added helium atom in amorphous MoN, mean over cells, most stable site half filled in equilibrium with ideal He gas by RPBE on rescaled r2SCAN geometries (remark: not checked against measurements; a learned potential made the glass) => log10 of the gas pressure in bar (25 °C) 26.1, log10 of the gas pressure in bar (100 °C) 22.1, log10 of the gas pressure in bar (400 °C) 14.9
Ti2AlN [P6_3/mmc, No. 194], Cl at an interstitial site (Cl_i), Cl absorbed from Cl2 gas into its preferred site, coordinated to 2 Ti and 3 Al by r2SCAN+rVV10 on rescaled r2SCAN geometries (remark: not checked against measurements) => solution energy (without zero-point energy) 1.77 eV, solution energy (with zero-point energy from r2SCAN) 1.81 eV
Br-Si(111) surface with each top Si atom singly terminated, etch step (*Si)3SiBr + MeOH(g) → (*Si)3Si(OCH3) + HBr(g) (MeOH replacing Br), simulation cell of 1.15 nm² by RPBE//r2SCAN+rVV10 (remark: r2SCAN+rVV10 missed its lab check on barriers) => activation barrier (from the adsorbed state) 3.38 eV, transition-state energy (relative to the separated reactants) 3.47 eV, reverse barrier (from the adsorbed products) 3.26 eV, overall barrier (largest rise from any state to a later one, desorption included) 3.47 eV
amorphous In-Ga-Zn oxide (In:Ga:Zn = 3:2:1), O atom (bonded to 3 In and 1 Ga; 3.55 Å from the defect) at interstitial H (charge -1; as a hydroxyl; nearest metals In at 2.6 Å, Zn at 2.6 Å, In at 2.7 Å, Ga at 2.8 Å and Ga at 3.0 Å) by HSE06 on r2SCAN geometries (remark: such values missed their lab check; a learned potential made the glass; it may ionize in a larger cell; metals trap two of the electrons, and in HSE06 such forms are almost never as stable as charge +1) => quadrupole coupling C_Q of ¹⁷O 1.66 MHz
bare NiAl(110), ordered monolayer of the carboxylic acid C7H5F9O2 (R-COOH → RCOO* + ½ H2, R = 1H,1H,2H,2H-perfluorohexyl), 2.89 molecules per nm², 1 per cell by BEEF-vdW on rev-vdW-DF2 geometries (remark: this kind of calculation missed its lab check; such changes were mostly too negative) => change in work function on coating 0.17 eV
Mg-substituted polar orthorhombic ZrO2 with Mg on 3.12% of cation sites, having compensating vacancies on 1.56% and uncompensated vacancies on 1.56% of its O sites, σ = 0, Zr31MgO62 SQS (one configuration), homogeneous P reversal through P4_2/nmc by r2SCAN+rVV10 => mean travel of the anions relative to the cations 0.547 Å, effective charge of an anion over its travel -1.97 e
monoclinic HfO2 [P21/c], Ca on Hf's site next to Zr on Hf's site, charge -1, spin 1/2, about C1 symmetry, nucleus: Hf with 7 O at 1.97 to 2.27 Å, 2.12 Å from the atom with the most spin by DD-PBE0 on HSE06 geometries (remark: this charge is never the stable one) => net spin on the atom (in its Voronoi cell) -0.011 electrons
clean Mo(110) surface after addition of 3.6 F/nm², recoil ejection of Mo from the surface, outward kick perpendicular to the surface on the Mo atom (10 Mo-Mo plus 1 Mo-F surface bonds, 1.43 Å below the top atom), 0.84 nm² supercell at 0 K, one trajectory after 8.331 eV recoil by r2SCAN molecular dynamics => rise of the Mo (at 14.27 fs) 0.57 Å, rise of the Mo (at 26.73 fs) 1.01 Å, rise of the Mo (at 43.61 fs) 1.54 Å, rise of the Mo (at 62.63 fs) 2.07 Å, rise of the Mo (at 82.24 fs) 2.53 Å, rise of the Mo (at 108.39 fs) 3.04 Å
the gas-phase insertion MoBr4 + SiCl2 → Mo(SiBrCl2)Br3 by ωB97X-D3(BJ) => reaction entropy at 298 K and 1 bar -165.3 J/(mol K), zero-point contribution to the reaction enthalpy 6.1 kJ/mol
IrO2 [P4_2/mnm, No. 136], P interstitial migration, least favorable direction for diffusion, contained in the (001) plane by RPBE + harmonic transition-state theory on rescaled r2SCAN geometries and vibrations (remark: not checked against measurements; one saddle of the network is mostly a move of host atoms, with an assumed prefactor; most of the impurity would be trapped at vacancies, so a measured diffusivity would be lower; reaching this path from the most stable site may cost more) => log10 of the diffusivity in m²/s (100 °C) -43.6, log10 of the diffusivity in m²/s (400 °C) -26.8, log10 of the diffusivity in m²/s (800 °C) -19.1, activation energy of diffusion (Arrhenius slope at 400 °C) 2.78 eV, log10 of the diffusion prefactor D0 in m²/s (400 °C) -6.0
amorphous In-Ga-Zn-O (In:Ga:Zn = 1:2:1), O atom (bonded to 1 Ga and 3 Zn; 2.48 Å from the defect) at an O vacancy with one H 3.9 Å away (charge -1; as H on metal; the missing O was bonded to 1 In and 2 Ga; the metals nearest to the vacant site are In at 1.4 Å, Ga at 1.7 Å, Zn at 2.2 Å, Ga at 2.8 Å and Zn at 3.6 Å) by r2SCAN (remark: such values missed their lab check; a learned potential made the glass; metals trap two of the electrons, and in HSE06 such forms are almost never as stable as charge +1; the sign means little, as η is near 1) => quadrupole coupling C_Q of ¹⁷O 2.36 MHz, field-gradient asymmetry η 0.91
fluorinated m-ZrO2(-111) with 18.0 F/nm², ligand transfer F* + Al(C2H5)3 → C2H5* + AlF(C2H5)2, which hands C2H5 to a top Zr atom (originally bonded to 5 F and 3 O), surface area of 1.33 nm² per cell by RPBE//r2SCAN+rVV10 (remark: r2SCAN+rVV10 missed its lab check on barriers; a higher saddle may lie on the way; a lower path may exist; the starting site has a lower form; the surface is metastable, as it has a lower form) => activation barrier (from the adsorbed state) 0.69 eV, transition-state energy (relative to the separated reactants) 1.00 eV, reverse barrier (from the adsorbed products) 1.05 eV